Rb3BiS4 [I-43m]
functional: r2SCAN meta-GGA
electron effective mass: 1.01 m_0